First-principles data

## NbW2Ge2Si4 (space group I4mm), (110) surface, 9.2 Å film
SCAN+rVV10 results
electronic DOS in a window of about ±0.2 eV centered on the Fermi energy: 0.548 states/eV per atom

## AuY$_{2}$Mg(110) (space group P4/mmm), film 10.4 angstroms in thickness
AM05 results
electronic DOS in a window of about ±0.2 eV centered on the Fermi energy: 0.977 states/eV per atom

## Zn$_{2}$Fe(110) (space group Cmcm), film 10.2 angstroms in thickness
r2SCAN results
electronic DOS in a window of about ±0.2 eV centered on the Fermi energy: 0.471 states/eV per atom
largest on-site spin moment: 2.836 μ_B

## La$_{5}$SiTe$_{4}$ (space group I4/m)
r2SCAN results
electronic DOS in a window of about ±0.2 eV centered on the Fermi energy: 0.556 states/eV per atom

## MoTi(100) (space group Pmmn), film 8.9 angstroms in thickness
HISS results
electronic DOS in a window of about ±0.2 eV centered on the Fermi energy: 0.784 states/eV per atom

## Al$_{4}$RhY$_{2}$Ge$_{2}$(101) (space group I4/mmm), film 8.1 angstroms in thickness
PBEsol results
electronic DOS in a window of about ±0.2 eV centered on the Fermi energy: 0.608 states/eV per atom

## Bi$_{2}$NbCaO$_{8}$(010) (space group Cmmm), film 10.7 angstroms in thickness
vdW-DF-cx results
electronic DOS in a window of about ±0.2 eV centered on the Fermi energy: 0.166 states/eV per atom

## YbAu2Si2 (space group I4/mmm)
PBEsol+D3(BJ) results
remark: doubtful
electronic DOS in a window of about ±0.2 eV centered on the Fermi energy: 0.258 states/eV per atom

## GaNiPt(100) (space group C2/m), film 12.0 angstroms in thickness
optPBE-vdW results
electronic DOS in a window of about ±0.2 eV centered on the Fermi energy: 0.639 states/eV per atom

## Pd$_{2}$Cr$_{2}$C(10$\bar{1}$1) (space group R$\bar{3}$m), film 7.2 angstroms in thickness
HSEsol results
electronic DOS in a window of about ±0.2 eV centered on the Fermi energy: 0.365 states/eV per atom
spin polarization ratio near the Fermi energy: 31.52 %
largest on-site spin moment: 2.936 μ_B

## MoVTa$_{4}$, (110)-cut slab, t ≈ 9 Å, outermost V atoms replaced with Cr
r2SCAN results
electronic DOS in a window of about ±0.2 eV centered on the Fermi energy: 0.906 states/eV per atom

## Ir3Zn (space group Imm2), (100) surface, 5.4 Å film
PBEsol results
electronic DOS in a window of about ±0.2 eV centered on the Fermi energy: 1.145 states/eV per atom

## GaPtBa$_{2}$(11$\bar{2}$0) (space group R3m), film 4.5 angstroms in thickness
MVS results
electronic DOS in a window of about ±0.2 eV centered on the Fermi energy: 0.665 states/eV per atom

## Zn$_{5}$NbZr$_{4}$(110) (space group P4/mmm), film 9.5 angstroms in thickness
optB88-vdW results
electronic DOS in a window of about ±0.2 eV centered on the Fermi energy: 0.843 states/eV per atom

## Co$_{2}$Si$_{3}$(0001) (space group P$\bar{3}$m1), film 4.6 angstroms in thickness
PBEsol results
remark: doubtful: a missing or small moment may come from starting with too little spin, or none
electronic DOS in a window of about ±0.2 eV centered on the Fermi energy: 0.696 states/eV per atom

## La$_{2}$Sb(001) (space group Pnma), film 10.5 angstroms in thickness
r2SCAN results
electronic DOS in a window of about ±0.2 eV centered on the Fermi energy: 1.108 states/eV per atom

## InSc$_{2}$N (space group P6$_{3}$/mmc)
HSE06 results
electronic DOS in a window of about ±0.2 eV centered on the Fermi energy: 0.443 states/eV per atom

## NbPtSi (space group Pnma), (010) surface, 3.8 Å film
LDA results
electronic DOS in a window of about ±0.2 eV centered on the Fermi energy: 0.769 states/eV per atom

## BiSnGa, (110)-cut slab, t ≈ 12 Å, outermost Ga atoms replaced with Zn
HSE06 results
remark: doubtful
electronic DOS in a window of about ±0.2 eV centered on the Fermi energy: 0.485 states/eV per atom

## Zn$_{3}$AuMg$_{4}$ (space group R$\bar{3}$m)
HSE06 results
electronic DOS in a window of about ±0.2 eV centered on the Fermi energy: 0.260 states/eV per atom

## HfV2P (space group Cmcm), (100) surface, 8.3 Å film
PBEsol results
electronic DOS in a window of about ±0.2 eV centered on the Fermi energy: 0.863 states/eV per atom

## ZrNi5B2 (space group Immm), (100) surface, 6.7 Å film
LDA results
electronic DOS in a window of about ±0.2 eV centered on the Fermi energy: 0.577 states/eV per atom

## NbTi$_{4}$N$_{4}$(100) (space group I4/m), film 10.0 angstroms in thickness
r2SCAN results
electronic DOS in a window of about ±0.2 eV centered on the Fermi energy: 0.522 states/eV per atom

## InGa3AsSb3 (space group Cm)
PBEsol results
electronic DOS in a window of about ±0.2 eV centered on the Fermi energy: 0.386 states/eV per atom